Within r2SCAN, Mn3Fe2O2F8 in P-421m is found to have a largest atomic moment of 4.19 μB, a magnetisation of 0.00 T and a lead of parallel spins over the best other order of -127 meV per magnetic atom. B4 Mo1 Re1 in P-6m2, No. 187 was studied in r2SCAN, where its volume equals 9 Å³ per atom. Cl5 Cr1 Tl3 in P4/mbm, No. 127 was studied in r²SCAN+U+rVV10, where its net magnetic moment equals 0.0 μB per atom. Within r²SCAN linear response, mean field, Br7 Os1 S1 in P1, No. 1 (transition: Néel) is found to have a mean-field Néel temperature by linear response of 163 K. Ir1 Li1 Sn1 Zr1 in P6_3mc, No. 186 was studied in r2SCAN, where its density equals 9.41 g/cm³, its energy above competing phases equals 239 meV/atom, its cohesive energy equals 5.02 eV/atom and its states at Fermi level equals 0.28 per eV per atom. Within r²SCAN+rVV10, Ca1 Ga2 O4 in Fd-3m, No. 227 is found to have a shear modulus of 40.3 GPa and a Young's modulus of 112 GPa. Within r2SCAN, Cu1 Mn3 Na1 Se4 in Cm, No. 8 is found to have a volume of 24 Å³ per atom. Ni2 S2 Tl1 in I4/mmm, No. 139 was studied in PBE, where its density equals 6.86 g/cm³, its energy above competing phases equals 41 meV/atom, its cohesive energy equals 3.86 eV/atom and its states at Fermi level equals 0.94 per eV per atom. Ag1 Ba1 Sn1 in P6_3/mmc, No. 194 (spin polarization neglected) was studied in r2SCAN, where its formation energy equals -0.5 eV per atom. Co1 Mn2 Sb1 in F-43m, No. 216 was studied in r2SCAN, where its volume equals 14 Å³ per atom. Within r2SCAN, LaRh2Pt3 in P6/mmm is found to have a formation energy of -0.6 eV per atom. Within PBE, Cu2 K1 S4 V1 in P-42m, No. 111 is found to have a density of 2.66 g/cm³, an energy above competing phases of 31 meV/atom and a cohesive energy of 4.00 eV/atom. Within r²SCAN+rVV10, Ag1 P1 Rb1 Se3 in C2/m, No. 12 is found to have a calculated band gap of 1.3 eV. SrNi12 in I4/mmm was studied in r2SCAN, where its volume equals 12 Å³ per atom. Ti5ON4 in I4/mmm was studied in PBE, where its density equals 5.37 g/cm³, its cohesive energy equals 6.91 eV/atom and its states at Fermi level equals 0.45 per eV per atom. Within r2SCAN, CrSeCl in P3m1 (remark: the magnetic order is undecided) is found to have a largest atomic moment of 2.95 μB, a magnetisation of 0.51 T and a lead of parallel spins over the best other order of 0.0 meV per magnetic atom. Cu1 K2 Li1 Se2 in P-4m2, No. 115 was studied in r2SCAN, where its formation energy equals -1.1 eV per atom. anti-Ruddlesden-Popper Sr4Sb2O was studied in PBE, where its formation energy equals -1.6 eV per atom. Within r²SCAN+rVV10, Mn1 Te1 in I4/mmm, No. 139 is found to have a net magnetic moment of 0.5 μB per atom. C1 Hf5 Zr4 in P-3m1, No. 164 was studied in r2SCAN, where its volume equals 21 Å³ per atom. Co1 Ni1 Se2 in P-3m1, No. 164 was studied in r2SCAN, where its volume equals 17 Å³ per atom. Within r2SCAN, SrMnP2 in Amm2 is found to have a formation energy of -1.0 eV per atom. TlLaO2 in R-3m was studied in r²SCAN+rVV10, where its calculated least direct gap equals 2.25 eV. Within r²SCAN+U, As1 Cl5 Mn4 in P31m, No. 157 is found to have a calculated band gap of 3.0 eV. EuCO3 in R3m was studied in r2SCAN, where its density equals 5.56 g/cm³, its energy above competing phases equals 28 meV/atom and its cohesive energy equals 6.03 eV/atom. Within PBE, TbFeSi2 in Cmcm is found to have a formation energy of -0.7 eV per atom. NiTi4BN4 in P4/nmm was studied in r2SCAN, where its formation energy equals -1.5 eV per atom. Cs2O in Pnnm was studied in r2SCAN, where its formation energy equals -1.1 eV per atom. Measurements on Cs2O (hexagonal, R-3m) find a formation enthalpy of -346 kJ/mol (298 K). LuAl(BO3)2 in R-3 was studied in G₀W₀@r²SCAN, where its least direct gap by G0W0 from r2SCAN equals 9.13 eV and its excess of the least direct gap over the band gap by G0W0 from r2SCAN equals 0.00 eV. Co1 Ge3 Li2 in P6_3/mmc, No. 194 was studied in r2SCAN, where its formation energy equals -0.2 eV per atom. C1 N2 Zn1 in I-42d, No. 122 was studied in r²SCANh, where its formation energy equals 0.2 eV per atom. Within r2SCAN, LiTaN2 in I41/amd is found to have a calculated band gap of 0.3 eV.